DFT results

Zr at the fcc Cu Σ13 (320)[001] symmetric tilt boundary, substitutional at the most compressed Cu site, one solute per 0.69 nm² by r2SCAN meta-GGA (remark: this method missed its lab check) -> dopant or impurity segregation energy, bulk Cu substitutional site as zero (negative if trapped) 0.05 eV
Ta segregant at the N-terminated Cu(111)/TiN(111) coincidence interface, one solute per 0.66 nm² of interface, lattice-matched at 4:3 surface cells with a 30° twist, mismatch strain of -2.4% and -2.4% taken up by TiN by DFT (PBEsol) (remark: not checked against measurements; an idealized interface, with no sites tried inside the TiN; the two sides sheared, so it depends on the coverage) -> minimum segregation energy over all sites, relative to a substitutional site in bulk Cu (negative if bound) -2.68 eV